Within r²SCAN+rVV10, the (010) surface of Ca5In2Sb6 [Pbam] (remark: may be polar) is found to have a γ_surf of 0.79 J/m2.
InSb3S6 [R3m] was studied in HSE06+D3, where its V/N equals 22.6 Å^3/atom.
SiS [Cmcm] was studied in B3LYP, where its V/N equals 38.2 Å^3/atom.
Within r²SCAN+rVV10, niobium phosphide (Nb3P2) [Pnma] is found to have a total magnetic moment per atom of 0.00 μB per atom.
The (22-1) face of hafnium oxide (Hf5O2) [C2/c] was studied in r2SCAN, where its workfunction equals 3.82 eV.
Mg2GaAsN4 [Pmn21] was studied in TASK, where its calculated direct–fundamental bandgap difference (TASK) equals 0.00 eV.
Within r2SCAN, TaNbCo intermetallic [Fmmm] is found to have a total magnetic moment per atom of 0.00 μB per atom.
CuAlSeS [I212121] was studied in B3LYP, where its calculated smallest valence-to-conduction band separation at the same k-point equals 2.87 eV, its calculated band gap in the presence of spin-orbit coupling equals 2.85 eV, its theoretical density equals 3.97 g cm⁻³ and its energy relative to the most stable decomposition products equals 10 meV atom⁻¹.
Pd3Te8 [R-3] was studied in r2SCAN, where its spectral bandwidth of optical hyperbolicity equals 0.00 eV, its C* value in CIELAB colour space equals 1, its CIE 1976 lightness (L*) equals 82, its a* (CIE 1976 L*a*b*) equals 0.00, its b* value equals 1 and its minimum plasma frequency over polarization directions equals 3.92 eV.
La2SeS2 [P-3m1] was studied in r2SCAN (remark: without LO-TO splitting), where its highest phonon wavenumber at q = 0 (without LO–TO splitting) equals 259 cm-1.
Within Boltzmann equation in r²SCAN+U, CuV5O12 [C2] is found to have a κC/(κP + κC) at T = 300 K (r2SCAN+U phonon BTE) of 42.05 % and an average frequency-normalised phonon broadening at 300 K from r2SCAN+U Boltzmann transport calculations of 5.90 %.
Nd7Pt3 intermetallic [P63mc] was studied in r2SCAN, where its shear modulus μ equals 17 GPa and its tensile modulus equals 45 GPa.
MgCd4O5 [I-4] was studied in the Wannier-Mott model (on r²SCAN's masses and permittivity) (remark: by the Wannier-Mott model), where its calculated excitonic binding energy entering the optical bandgap equals 0.06 eV.
hafnium cobalt antimonide (Hf6CoSb2) [P-62m] (element: Co) was studied in r²SCAN, harmonic, where its RMS displacement of Co along one axis at 298 K (r2SCAN) equals 0.083 Å.
Ba7Al4Ge9 [Fmm2] was studied in r2SCAN, where its K0 equals 41 GPa.
Within r²SCAN+U, sodium calcium iron oxide (Na3CaFeO4) [P-1] is found to have a total magnetic moment per atom of 0.00 μB per atom.
The (22-1) surface of Zr5O2 [C2/c] was studied in r2SCAN, where its workfunction equals 3.61 eV.
Cu2MoO5 [C2/m] was studied in r²SCAN+rVV10 (remark: the magnetic order is undecided), where its largest local moment equals 0.64 μB, its magnetization equals 0.11 T and its energy by which FM order is favored over the best competing order equals -11 meV per magnetic atom.
Within r²SCAN+U, zinc cobalt iron oxide (ZnCo3Fe8O16) [P1] is found to have a shear modulus μ of 72 GPa and a tensile modulus of 193 GPa.
strontium iron titanium oxide (Sr3FeTiO7) [Aea2] was studied in r²SCAN+U (remark: the magnetic order is undecided), where its largest local moment equals 3.38 μB, its magnetization equals 0.31 T and its energy by which FM order is favored over the best competing order equals 0.0 meV per magnetic atom.
Within HSE06+D3, lithium tungsten nitride (Li6WN4) [P42/nmc] is found to have a total magnetic moment per atom of 0.00 μB per atom.
zircon LuVO4 was studied in ensemble Monte Carlo (on r²SCAN's valleys corrected by HSE06), where its drop in electron drift velocity from its peak to its value at twice the peak field equals 23 %, its peak electron drift velocity equals 1.15 10⁷ cm/s, its electric field to reach 90% of the maximum electron drift velocity equals 990 kV/cm, its electron mobility parallel to the electric field (Monte Carlo) equals 28 cm²/(V s), its field Ep at the maximum of the electron velocity-field characteristic equals 1600 kV/cm and its average carrier energy for electrons under a 300 kV/cm applied field equals 0.058 eV.
Within r2SCAN, NbV2P [Cmcm] is found to have an E_form of -0.79 eV per atom.
magnesium nickel oxide (MgNi4O8) [R-3m] (temperature: 300) was studied in Boltzmann equation in r²SCAN+U (remark: without scattering by spins), where its mean phonon thermal conductivity κph at 300 K calculated using r2SCAN with a Hubbard U correction equals 31.33 W m⁻¹ K⁻¹, its r2SCAN+U BTE phonon thermal conductivity κph in the direction of poorest heat conduction at 300 K equals 15.08 W m⁻¹ K⁻¹ and its κ_lat anisotropy ratio (max/min) at 300 K from BTE calculations using r2SCAN with a Hubbard U correction equals 2.62.
defect chalcopyrite ZnGa2S4 [I-4] was studied in HSE06, where its E_form equals -0.87 eV per atom.
Dy2Te4O11 [C2/c] was studied in HSE06, where its ion-clamped dielectric constant equals 4.09, its lowest optical phonon frequency at Γ equals 35 cm-1 and its wavenumber of the highest vibrational mode at the Brillouin zone center with TO–LO splitting equals 837 cm-1.
Within HSE06, anatase TiO2 is found to have a calculated VBM–CBM gap of 3.64 eV. Experimentally, it has a band gap of 3.2 eV (anatase, bulk value).
Within r²SCAN, for the best-conducting or the mean polarisation, scandium silicide (Sc5Si6) [Cmmm] (remark: above a zero of ε1 at 1.32 eV that is too damped to count) is found to have an energy of the lowest-lying plasmon mode for the most conducting or the mean polarization of 16.58 eV.
Li2SrSiTe4 [I-42m] was studied in r2SCAN, where its lattice thermal conductivity along the a axis at 300 K from the Boltzmann transport equation with r2SCAN equals 1.42 W m⁻¹ K⁻¹, its b-axis κl at T = 300 K obtained by solving the BTE with the r²SCAN functional equals 1.42 W m⁻¹ K⁻¹, its κph ∥ c (300 K, BTE, r2SCAN) equals 1.08 W m⁻¹ K⁻¹, its mean free path above which phonons carry half of the heat at 300 K (Boltzmann transport, r²SCAN) equals 15.7 nm, its mean κ_lat at 300 K with no phonon–isotope scattering (r2SCAN phonon BTE) equals 1.34 W m⁻¹ K⁻¹ and its r2SCAN BTE 4ph share of heat-carrying phonon scattering at T = 300 K equals 13.4 %.
Within r2SCAN, KSn intermetallic [I41/acd] (temperature: 600, doping: 19) is found to have an n-type complexity factor Nv*K* at 600 K and n = 10¹⁹ cm⁻³ of 3.5, a peak σS² along the most favorable axis relative to σS² along the least favorable axis at equal n-type doping (600 K) of 7.7, a Nv*K* for 10¹⁹ holes/cm³ at T = 600 K of 0.7 and a p-type power factor anisotropy at 600 K (best-axis peak over worst-axis value at the same doping) of 2.0.
scandium zirconium germanide (Sc2Zr3Ge4) [Pnma] was studied in r2SCAN, where its E_form equals -0.89 eV per atom.
Within r²SCAN+rVV10, Sr2AsCl [R-3m] is found to have a V/N of 30.6 Å^3/atom.